Computed values

Calculations on CH2C(C)CH2* → CH2CC* + CH2* on Ru(10-11) with RPBE//rev-vdW-DF2 yield an E_TS − E_IS, with the adsorbed reactant as initial state of 0.83 eV.
With rev-vdW-DF2, we obtain for the reaction Ti(N(CH3)2)(NH2)* → Ti(N(CH3)2)(NH)* + H* on N/Ti-terminated TiN(100) (remark: this method missed its lab check; the barrier may be too low, as DFT didn't follow the whole path) an E_TS − E_IS, with the adsorbed reactant as initial state of 0.80 eV.
With r2SCAN+rVV10//rev-vdW-DF2, we obtain for the reaction SiClCH3* → SiCH3* + Cl* on Si-terminated CoSi2(111) (remark: the same calculation in rev-vdW-DF2 missed its lab check) an E_TS − E_IS, with the adsorbed reactant as initial state of 0.69 eV.
Calculations on the reaction AlH2(Me-amd)* → AlH2* + Me-amd* on Ni(111) (Me-amd: N,N'-dimethylacetamidinate) with rev-vdW-DF2 (remark: this method missed its lab check; a reactant or product has no intact minimum; further bonds break past the saddle) yield an E_TS − E_IS, with the adsorbed reactant as initial state of 0.84 eV and an apparent activation energy relative to the gas-phase reactant of -1.28 eV.